Q: What does HSE06 hybrid DFT give for a near-interface carbon interstitial in SiO2/4H-SiC(1-100) (0.6 Å into the amorphous SiO2 from interface 2, bonded to 1 C + 1 O at charge +2, bonded to 1 C + 2 Si at charge -2) (remark: one site in one model; this method missed its lab check)?
A: The isotropic C-13 hyperfine coupling of the atom with the most spin (charge state +1) is 452.4 MHz.

Q: What does r²SCAN ΔSCF on r²SCAN+rVV10 geometries give for an S atom (in C2H5S; bonded to C, and to Zn of the surface; accepting an H bond from O) of reacted EtSH (split into C2H5S (on Zn) and H (on O)) on bare wurtzite ZnO(10-10) (coverage 0.75 per nm²) (remark: its lab check passed, but had no case like this; other products may be lower)?
A: The core-level S 2p3/2 binding energy (from the vacuum level of the adsorbate-free surface, calibrated to one measured line) is 166.65 eV.

Task: estimate the HSE06//r²SCAN+rVV10 result for the removal of one surface atom as GeO(g) on Ge(111), with one H on each top Ge atom, after adsorbing 0.8 O per nm² (1.25 nm² cell) (remark: not checked against measurements; an upper bound).
Answer: removal energy (at the easiest site found, with any ligands taken from the surface) 4.22 eV

Q: What does r²SCAN with half a core hole give for an O atom (neighbours In at 2.14 Å (which has 6 O), In at 2.14 Å (5 O), Zn at 2.15 Å (5 O), In at 2.25 Å (6 O)) in amorphous In-Zn oxide (In:Zn = 5:1) (defect-free, quenched sample 6, 1 eV broadening, energy scale calibrated to ZnO's measured peak) (remark: such values missed their lab check; a learned potential made the glass)?
A: The onset of the O K-edge absorption (where the cross-section reaches 0.25 Mb) is 531.36 eV, the centroid of the O K-edge absorption (over 528 to 548 eV) is 538.41 eV, the peak energy of the O K-edge absorption (1st of 2 peaks) is 533.4 eV and the peak energy of the O K-edge absorption (2nd of 2 peaks) is 539.6 eV.

Q: What does LAK on r²SCAN geometries give for B-doped GaAs (F-43m, 3.4×10²⁰ cm⁻³, 1.56% of Ga sites substituted) (periodic array of neutral dopants, at the undoped r2SCAN lattice, no spin-orbit coupling) (remark: the same calculation in HSE06 missed its lab check)?
A: The calculated change in the band gap on doping (between the host-like band edges) is -0.078 eV.

Q: What does DFT (PBEsol) give for GB diffusion of Cl in fcc Cu, Σ9 (114)[1-10] symmetric tilt boundary (remark: the same calculation in r2SCAN missed its lab check; may depend on the cell's width)?
A: The migration barrier of the Cl interstitial or interstitialcy (along [22-1]) is 1.64 eV.

Q: What does r²SCAN-D4/SMD//B3LYP-D4 give for neutral Si–Ge bond hydrolysis in Si(OH)3–Ge(GeH3)3 (SiGe cluster model) in water (3 further explicit waters, in pure water, associative path) (remark: this method missed its lab check)?
A: The Gibbs energy of the third intermediate relative to the separated reactants (with the bond broken and a new group on the center, 25 °C) is 22.1 kJ/mol, the Gibbs energy of the fourth transition state relative to the separated reactants (H transfer, 25 °C) is 20.8 kJ/mol and the Gibbs energy of the product complex relative to the separated reactants (25 °C) is -77.2 kJ/mol.

Q: What does HSE06 on r²SCAN geometries give for an In atom (bonded to 6 O at 2.15 to 2.20 Å) in amorphous indium gallium zinc oxide with an atomic ratio of In:Ga:Zn = 5:1:3 (defect-free, quenched sample 5) (remark: such values missed their lab check, which had only other elements; a learned potential made the glass)?
A: The quadrupole coupling C_Q of ¹¹⁵In is 105 MHz.